First-principles data

## Ga2BP3 (Imm2)
DFT-r2SCAN results
CBM effective mass: 0.33 m_0

## SrCaMgAsSb (Cmc21)
DFT (LDA) results
CBM effective mass: 0.27 m_0

## rhombohedral ordered Cs<sub>0.5</sub>K<sub>0.5</sub>H (R3m)
DFT-PBEsol results
CBM effective mass: 0.44 m_0

## monoclinic ordered LiAlTe<sub>0.5</sub>Se<sub>1.5</sub> (C2)
DFT-PBEsol results
CBM effective mass: 0.35 m_0

## rhombohedral KAg<sub>2</sub>BiCl<sub>6</sub> (R-3)
DFT-r2SCAN results
CBM effective mass: 1.01 m_0

## monoclinic Zn<sub>3</sub>Si<sub>2</sub>GeP<sub>6</sub> (C2)
DFT-PBEsol results
CBM effective mass: 0.20 m_0

## cubic Ba<sub>2</sub>MgTeO<sub>6</sub> (Fm-3m)
v2-sregTM results
CBM effective mass: 0.35 m_0

## tetragonal Ba<sub>2</sub>TlO<sub>3</sub>Br (P4/nmm)
r2SCAN+D3(BJ) results
CBM effective mass: 0.29 m_0

## Li2InAlSe4 (I-4)
DFT-r2SCAN results
CBM effective mass: 0.30 m_0

## hexagonal RbSrCO<sub>3</sub>F (P-6m2), constrained to the KSrCO<sub>3</sub>F lattice
DFT-r2SCAN results
CBM effective mass: 0.57 m_0

## monoclinic BeCdHgTe<sub>3</sub> (Cm)
DFT-PBEsol results
CBM effective mass: 0.08 m_0

## triclinic ordered ScClI<sub>1.5</sub>Br<sub>0.5</sub> (P1)
rVV10 results
remark: doubtful
CBM effective mass: 1.46 m_0